Computed values

We ran r²SCAN+rVV10 on Ni1 P2 S6 in C2 (temp. 300 K) and found that its third- to second-order force ratio F<sub>3</sub>/F<sub>2</sub> in percent at classical thermal displacements is 16, its four-phonon share of heat-carrying phonon scattering in per cent is 5 and its Wigner coherence term as a percentage of total κ<sub>L</sub> is 1. We ran r²SCAN+rVV10 on Ba2Sr2Bi2O in I4/mmm (remark: without LO-TO splitting) and found that its highest optical phonon frequency at Γ is 247 cm-1.